tetragonal Zn3Pd4Ni (P4/mmm, no. 123) by r2SCAN meta-GGA → formation energy from the elements -0.44 eV atom⁻¹
RbAc2CuS4 (Cmcm) by r²SCAN+rVV10 → formation energy from the elements -1.93 eV atom⁻¹